Calculated properties

Formula; Space group; Theory; Bethe-Salpeter binding energy Eb of the first singlet exciton [eV]; Splitting between the lowest singlet and the lowest bright exciton [meV]; Energy difference ΔE between the first non-dark singlet state and the lowest singlet state [meV]; First bright exciton's total oscillator strength [per nm³]; Lowest bright exciton oscillator strength for optimally polarised light [per nm³]; Exciton singlet–triplet splitting [meV]
In(NH3)(NH2)F2; Cm; the Bethe-Salpeter equation (on r2SCAN's bands); 0.896; 0.000; 0.000; 0.72; 2.2; 180.0